Calculated properties

r2SCAN predicts that Ba2PdSi2O7 (P-421m) has a volume of 16.1 Å³/atom.